We ran ωB97X-D3(BJ) on the gas-phase abstraction Cu(dmap)2 + H → Cu(CH3N(CH3)CH2CH(CH2)O)(dmap) + H2 (dmap: 1-dimethylamino-2-propoxide) (remark: a species has a lower, rearranged form) and found that its Hirshfeld charge q(Cu) in the first product is 0.57 e.